Simulation summary

Task: estimate the r²SCAN result for Li6Cl2IBr3 (P1).
Answer: one-third of the trace of the high-frequency dielectric tensor 2.671 and long-wavelength refractive index n_∞ averaged over polarisation directions 1.634

Q: What does rVV10 give for HfZr₂C₂ (R3̄m, No. 166) (remark: doubtful: it includes the strain energy of another functional's geometry)?
A: The E_f is -0.76 eV per atom.

Task: estimate the GGA-PBEsol result for In2AlP2As (I-4m2) (+1.6% biaxial strain in the (001) plane).
Answer: lowest optical-branch frequency at the BZ center (negative for an imaginary mode) 58.33 cm⁻¹, orientation-averaged phonon thermal conductivity at room temperature 18.79 W/mK, 300 K lattice thermal conductivity (LTC) transverse to the c axis 22.06 W/mK and directionally averaged lattice thermal conductivity at room temperature without isotope scattering 18.82 W/mK

Task: estimate the PET-MAD-S 1.6 (machine-learned potential) result for InGa₅As₆ (P4̄m2, No. 115).
Answer: orientation-averaged phonon thermal conductivity at room temperature 20.50 W/mK, 300 K lattice thermal conductivity (LTC) transverse to the c axis 23.48 W/mK, lattice thermal conductivity parallel to c (300 K) 14.55 W/mK and directionally averaged lattice thermal conductivity at room temperature without isotope scattering 20.79 W/mK

Q: What does MACE-MPA-0 (machine-learned potential) give for ScZrCu4Ga2 (P-6m2)?
A: The E_f is -0.37 eV per atom.

Q: What does SevenNet-0 (machine-learned potential) give for V2NbSb (Ama2)?
A: The lowest optical-branch frequency at the BZ center (negative for an imaginary mode) is 78.02 cm⁻¹.

Task: estimate the r²SCAN result for NaNbF₆ (Fm3̄m, No. 225) (on the lattice of InNbF6).
Answer: calculated minimum direct band gap 6.107 eV

Q: What does r2SCAN+SOC give for MoRu (Pmma, No. 51)?
A: The density of states within about 0.2 eV of the Fermi energy is 1.107 states/eV per atom and the ⟨v_F⟩ is 3.787 10⁵ m/s.

Task: estimate the DD-RSH-CAM result for BiSbNb₂O₈ (P1̄, No. 2).
Answer: calculated E_gap 4.30 eV

Q: What does HSE give for TiAuZnGa (Pmmm, No. 47) (remark: without LO-TO splitting)?
A: The highest phonon wavenumber at q = 0 (without LO–TO splitting) is 270 cm⁻¹.

Q: What does r²SCAN give for BaCaPd2O6 (Amm2)?
A: The lowest optical-branch frequency at the BZ center (negative for an imaginary mode) is 93.81 cm⁻¹.

Q: What does EAM (force field) give for CuAl2-type Ta₂Ni (remark: without LO-TO splitting)?
A: The highest phonon wavenumber at q = 0 (without LO–TO splitting) is 301 cm⁻¹.

Q: What does mBEEF give for ordered Sr₀.₅Ca₀.₅AgAuSi₂ (C222, No. 21)?
A: The E_f is -0.41 eV per atom.

Q: What does HSE give for ZrWCoSi₂ (I4̄m2, No. 119) (-3% biaxial strain in the (110) plane)?
A: The density of states within about 0.2 eV of the Fermi energy is 0.342 states/eV per atom, the spin polarization around the Fermi energy is 1.45 % and the maximum spin magnetic moment on a single atom is 1.919 μ_B.

Q: What does rMS-RPBEl give for PtCu (Pmmn, No. 59)?
A: The density of states within about 0.2 eV of the Fermi energy is 0.870 states/eV per atom and the ⟨v_F⟩ is 3.541 10⁵ m/s.

Q: What does r²SCAN give for BaB₂ZrO₆ (R3̄, No. 148)?
A: The E_f is -3.18 eV per atom.

Q: What does GGA-PBEsol give for CrAu₂Pd (P4/mmm, No. 123)?
A: The lowest optical-branch frequency at the BZ center (negative for an imaginary mode) is 101.3 cm⁻¹.

Task: estimate the GGA-PBEsol result for GaAlB2N4 (Amm2) (+1.6% biaxial strain in the (001) plane) (remark: without LO-TO splitting).
Answer: highest phonon wavenumber at q = 0 (without LO–TO splitting) 919 cm⁻¹

Q: What does GGA-PBEsol give for Ba₃MoO₆ (C2/m, No. 12) (+2% biaxial strain in the (010) plane)?
A: The average volume per atom is 16.8 Å³/atom.

Task: estimate the LDA result for YScIn₂N₄ (R3̄m, No. 166).
Answer: hole eff. mass (directional harmonic avg.) 0.613 mₑ

Q: What does HSE give for Hf₂LiIn (P4/mmm, No. 123)?
A: The E_f is 0.08 eV per atom.

Q: What does PBEsol+SOC give for B₄PAsSb₂ (Amm2, No. 38)?
A: The calculated minimum direct band gap is 0.611 eV.

Task: estimate the r2SCAN+SOC result for Li₂InCl₃ (Immm, No. 71).
Answer: E_f -1.67 eV per atom

Task: estimate the r²SCAN result for MgAsPN₄ (Cc, No. 9).
Answer: calculated minimum direct band gap 3.307 eV

Task: estimate the PBEsol+D3(BJ) result for Be6S5O (P31m) (+0.8% biaxial strain in the (0001) plane).
Answer: static relative permittivity 7.8

Task: estimate the r²SCAN result for SrFe₂SiP (I4mm, No. 107) (on the lattice of CaFe2SiP).
Answer: average nearest-neighbor distance ⟨d_NN⟩ 2.359 angstrom and mean distance between the strontium site and the 22 closest atoms 3.266 angstrom

Task: estimate the SevenNet-l3i5 (machine-learned potential) result for PtNiSi2 (P4mm) (remark: doubtful: it relaxed to a cell whose proportions differ from the given one's by over 8%).
Answer: average volume per atom 13.0 Å³/atom

Task: estimate the GGA-PBEsol result for ordered In₀.₅Al₀.₂₅Ga₀.₂₅Se (P1, No. 1).
Answer: Voigt–Reuss–Hill shear modulus 14.55 GPa, polycrystalline Young's modulus (Hill) 37.05 GPa, max. Γ phonon freq. (computed cell) 365.6 cm⁻¹, mixing energy relative to InAlSe₂ and InGaSe₂ in the Cc structure 1.549 meV/atom, ν (Hill average) 0.273 and polycrystalline longitudinal sound velocity 3.004 km s⁻¹

Q: What does GGA-PBEsol give for ZrZn₅Ga (P4/mmm, No. 123)?
A: The average volume per atom is 16.7 Å³/atom.

Q: What does SCAN give for AlNbO₄ (Cmmm, No. 65)?
A: The hole eff. mass (directional harmonic avg.) is 1.624 mₑ.

Task: estimate the HSE result for MgCN₂ (R3̄m, No. 166) (+2% biaxial strain in the (0001) plane).
Answer: calculated minimum direct band gap 5.652 eV

Q: What does r²SCAN give for YFeO₃ (R3̄c, No. 167) (on the lattice of LaFeO3)?
A: The net magnetization is 1.00 μB/atom.